DFT results

We ran r²SCAN+rVV10 on TiCl4/(2×2)-O/Pt(111) with a quarter monolayer of fcc-site O (molecular adsorption, coverage 0.94 nm⁻²) (remark: the program warned about an electronic state; a bond of the surface opens) and found that its shortest bond from adsorbate Ti to surface Pt is 3.16 Å, its shortest bond from adsorbate Cl to surface Pt is 2.39 Å, its shortest bond from adsorbate Ti to surface O is 1.71 Å and its largest change in titanium-chlorine bond length on adsorption is 0.293 Å.